Computed values

Q: What does RPBE give for interstitial F at the coincidence interface of tetragonal MoSi2(110) with TiN(001) (one solute atom per 1.06 nm², matched at 6:12 surface cells, rotated by 1.7°, TiN strained by 2.7% and -3.8%) (remark: not checked against measurements; an idealized interface, with no sites tried inside the TiN)?
A: The segregation energy from an interstitial site in bulk MoSi2 (negative if bound) (most stable site) is -3.78 eV.

Q: What does HSE06 give for a missing Ge atom close to the HfO2/Ge(001) heterointerface (1.8 Å into the Ge from interface 1, the upper (001) face of Ge against HfO2, at a site bonded to 4 Ge) (remark: one site in one model; one charge is only metastable; the defect moves or rebonds away from this site; includes a wider rearrangement of the stack; not converged with the cell's size; this method missed its lab check; includes rebonding)?
A: The vertical level above valence band of Ge (charge +1 to +2) is 0.01 eV, the relaxation energy after the vertical transition (charge +1 to +2) is 1.08 eV and the mass-weighted displacement ΔQ between the charge states (+2/+1) is 24.4 amu^½ Å.

Task: estimate the RPBE result for W substituting for Si at the Σ9 (221)[1-10] symmetric tilt grain boundary of fluorite CoSi2 (0.79 solute atoms per nm²) (remark: not checked against measurements).
Answer: segregation energy from the same sort of site in bulk CoSi2 (negative if bound) (most stable site) -0.88 eV

Task: estimate the r²SCAN with semicore states result for an In atom (bonded to 6 O at 2.06 to 2.42 Å) in amorphous InGaO_x (In/Ga = 2/1) (defect-free, quenched sample 4) (remark: such values missed their lab check, which had only other elements; a learned potential made the glass; the sign means little, as η is near 1).
Answer: quadrupole coupling C_Q of ¹¹⁵In 269 MHz

Task: estimate the rev-vdW-DF2 result for the transition state of hydrogen in-diffusion at the (10-11) surface of ruthenium (1.5 H atoms/nm², between its most stable site up to 2.15 Å deep and that 2.15 to 4.3 Å deep).
Answer: largest displacement of a host atom 0.13 Å and strain energy of the host lattice 0.30 eV

Q: What does ωB97M-V//ωB97X-D3(BJ) give for the gas-phase oxidative addition Rh(CH2CHCH2)(CO)2 + CH3OH → RhH(CH2CHCH2)(CH3O)(CO)2 (remark: this method missed its lab check on activation energies)?
A: The activation enthalpy at 298 K (from separated reactants, singlet path) is 167.6 kJ/mol.

Task: estimate the PBEsol result for the band of the C-H stretch of CH bonded to two C and O (one mode per cell) at the reacting site after the step AlMe2(OiPr) → AlMe(OiPr)* + Me* on clean Mo(110) surface (1.1 nm² cell) (remark: such values missed their lab check in r2SCAN+rVV10; the product may have lower forms).
Answer: harmonic wavenumber 2634 cm-1

Task: estimate the PBEsol on r²SCAN geometries result for Sc diffusion by exchange with a vacancy in nickel monosilicide (space group Pnma) (on Ni's site, paired with a vacancy of Ni, axes b < a < c) (remark: the same calculation in r2SCAN missed its lab check; an upper bound).
Answer: activation energy of diffusion at a fixed vacancy concentration 1.47 eV

Q: What does r²SCAN-D4//ωB97X-D3(BJ) give for Pt(CH3)2 + SiHCl3 → PtH(SiCl3)(CH3)2 (gas phase, oxidative addition) (remark: the same calculation in ωB97M-V missed its lab check on activation energies)?
A: The transition-state enthalpy at 298 K (relative to the separated reactants, singlet path, step 2 of 2) is -113.3 kJ/mol.

Q: What does r2SCAN give for a free-standing 1.19 nm thick (101) film of MoSi2 (space group I4/mmm) (12 atomic layers, both faces Si-terminated and cut 0.99 Å above the next Mo layer, with 7.4 Cl atoms/nm² adsorbed in an ordered layer on the top face, 300 K, current along [1-1-1]) (remark: not checked against measurements; the adsorbed atoms are so close that they probably repel and overlap)?
A: The ballistic conductance per width (Fermi level shifted by -0.2 eV) is 3.45 G₀/nm, the ballistic conductance per width (Fermi level shifted by -0.1 eV) is 3.43 G₀/nm, the ballistic conductance per width (Fermi level shifted by +0.1 eV) is 3.10 G₀/nm and the ballistic conductance per width (Fermi level shifted by +0.2 eV) is 2.73 G₀/nm.

Q: What does transition-state theory on r²SCAN+rVV10 give for the reaction PH3(g) → PH2* + H* (dissociative adsorption; PH2 goes to the N atom and H to the In atom) at two bonded surface atoms (bare In and bare N) on adsorbate-free InN(10-10) (1.61 nm² cell) (remark: this method missed its lab check on barriers)?
A: The log10 of the rate of crossing the barrier in s⁻¹ (from the gas at 1 Torr, per free site, 550 °C) is 4.6, the log10 of the rate of crossing the barrier in s⁻¹ (from the gas at 1 Torr, per free site, 700 °C) is 4.2, the log10 of the rate constant of crossing the barrier in s⁻¹ (from the adsorbed state, 400 °C) is 7.0, the log10 of the rate constant of crossing the barrier in s⁻¹ (from the adsorbed state, 550 °C) is 7.9 and the log10 of the rate constant of crossing the barrier in s⁻¹ (from the adsorbed state, 700 °C) is 8.5.

Q: What does RPBE give for a 4-atom Nb cluster on bare θ-TaN(0001), ending in Ta (unreacted with the surface) (remark: the same calculation in r2SCAN+rVV10 missed its lab check)?
A: The energy of the heaped or upright form less the flat-lying form is 1.09 eV.

Task: estimate the harmonic transition-state theory on r²SCAN+rVV10//rev-vdW-DF2 result for the surface reaction (CH3)2NNH2_ads → CH3N(CH2)NH2_ads + H_ads on Rh(111) with 9.9 × 10¹⁴ cm⁻² of preadsorbed CO (1.01 nm² cell) (remark: the same calculation in rev-vdW-DF2 missed its lab check on clean surfaces' barriers; the layer rearranges into a higher form than its reference, and a lower one may exist; the slab's lower magnetic state isn't used; may be too fast, as any rise to the separated fragments isn't counted).
Answer: log10 of the forward rate constant in s⁻¹ (200 °C) 6.9, log10 of the forward rate constant in s⁻¹ (300 °C) 8.2 and log10 of the forward rate constant in s⁻¹ (400 °C) 9.1

Task: estimate the DD-PBE0 on HSE06 geometries result for substitutional vanadium on the Hf site in monoclinic hafnium oxide (charge -1, spin 1, about C1 symmetry, nucleus: O with 1 V at 2.02 Å and 2 Hf at 2.02 to 2.10 Å, 2.02 Å from the atom with the most spin).
Answer: isotropic ¹⁷O hyperfine coupling a 1.15 MHz, axial ¹⁷O hyperfine coupling b (A∥ = a + 2b) -1.17 MHz, quadrupole coupling eQVzz/h of ¹⁷O -1.39 MHz and net spin on the atom (in its Voronoi cell) 0.014 electrons

Task: estimate the PBEsol result for Ti substituting for W at the coincidence interface of tetragonal WSi2(110) with Si-terminated 3C-SiC(111) (one solute atom per 0.71 nm², matched at 4:9 surface cells, rotated by 0.2°, SiC strained by -1.7% and -2.5%) (remark: the same calculation in r2SCAN missed its lab check; an idealized interface, with no sites tried inside the SiC; includes a transfer of charge that parted faces wouldn't have).
Answer: Rice-Wang change in the work of separation per solute atom (negative if embrittling) (solute on the SiC fracture surface) 1.50 eV

Task: estimate the LAK on r²SCAN geometries result for a Ga atom (bonded to 4 O; 3.53 Å from the defect) at interstitial H (charge +1; as a hydroxyl; nearest metals Ga at 2.3 Å, Zn at 2.4 Å, Ga at 2.5 Å, Ga at 2.5 Å and Zn at 2.6 Å) in amorphous GaZnO_x (Ga/Zn = 2/1) (remark: such values missed their lab check; a learned potential made the glass).
Answer: quadrupole coupling C_Q of ⁷¹Ga 12.0 MHz

Task: estimate the HSE06 result for a Ti interstitial (Ti_i) in rutile germanium dioxide (in the lowest form on its migration path) (remark: not checked against measurements).
Answer: relaxation volume (charge +2, Fermi level at the valence band top) 26.9 Å³ and relaxation volume (charge +2, Fermi level at the conduction band bottom) 43.8 Å³

Task: estimate the optB88-vdW//rev-vdW-DF2 result for SiH2I adsorbed on the Si-terminated Mo3Si(110) surface precovered with 8.9 Si atoms/nm² (1.35 nm² cell) (remark: the same calculation in rev-vdW-DF2 missed its lab check on clean surfaces).
Answer: formation energy (against SiH4(g), HI(g) and H2(g)) -1.64 eV

Task: estimate the PBEsol result for perovskite CaTiO3 with 2 Er substituting for Ti and 1 O vacancy per 8 formula units (lowest arrangement found, stress-free, space group P1, pseudocubic axes a ≤ b ≤ c, single domain at 0 K and fixed strain) (remark: the same calculation in r2SCAN+rVV10 missed its lab check; the cell is polar, so this may be a frozen ferroelectric's response; r2SCAN+rVV10 overestimates undoped CaTiO3's permittivity).
Answer: permittivity between fields of ±1 MV/cm (along a) 54.2, polarization induced by 1 MV/cm (along a, in the stiffer sense) 4.28 μC/cm², energy density stored at 1 MV/cm (along a, in the stiffer sense) 2.20 J/cm³, polarization induced by 1 MV/cm (along a, in the softer sense) 5.14 μC/cm² and energy density stored at 1 MV/cm (along a, in the softer sense) 2.85 J/cm³

Task: estimate the HSE06 result for a 2Si+1Ga-backed N dangling-bond trap near Si3N4 on polar-face GaN (1.3 Å into the amorphous Si3N4 from interface 1, the Ga face, (0001), of GaN against Si3N4) (remark: one site in one model).
Answer: net spin moment (charge state -1) 0.00 μB, length of the N atom's shortest bond, to Si (charge state -1) 1.721 Å and intrinsic atomic orbital (IAO) charge of the N atom (charge state -1) -1.02 e

Q: What does B3LYP-D4/C-PCM give for the SiH2(GeH3)-H cluster modelling SiGe, with its Si-H bond oxidized by H2O2 + F⁻ in aqueous solution (3 further explicit waters, etchant at 1 mol/L, its parts already together, multistep oxidation) (remark: this method missed its lab check)?
A: The Gibbs energy rise at 25 °C (between the two points that set ωB97M-V's barrier) is 117.3 kJ/mol.

Q: What does binary-encounter-Bethe (BEB) theory on G0W0 levels//ωB97X-D3(BJ) give for gaseous InMe(iBu) (name: isobutyl(methyl)indium) (remark: not checked against measurements)?
A: The electron energy at the peak of the ionization cross section is 70 eV.

Task: estimate the rev-vdW-DF2 result for the band of the antisymmetric deformation of CH3 bonded to O (4 modes per cell) at the reacting site after the step O-Hf(OMe)3* + H2S → O-Hf(OMe)2(SH)* + MeOH (earlier: Hf(OMe)4 monomer binds at O-H and loses OMe as MeOH) on hydroxylated α-cristobalite SiO2(101) (single silanols, 4.9 OH/nm²) (1.6 nm² cell) (remark: not checked against measurements; the product may have lower forms).
Answer: infrared intensity (per cell, field normal to the surface) 9.3 km/mol

Q: What does PBEsol on HSE06 geometries give for the vacancy-Ga pair (V_Al–Ga_Al) in alpha-alumina (charge 0, spin 3/2, about C1 symmetry, nucleus: O with 3 Al at 1.85 to 2.06 Å and 1 Ga at 2.05 Å, 2.34 Å from the atom with the most spin) (remark: a state with opposed spins is lower; the ground state is unsure)?
A: The isotropic ¹⁷O hyperfine coupling a is -7.57 MHz, the axial ¹⁷O hyperfine coupling b (A∥ = a + 2b) is -8.35 MHz, the quadrupole coupling eQVzz/h of ¹⁷O is 3.27 MHz and the net spin on the atom (in its Voronoi cell) is 0.154 electrons.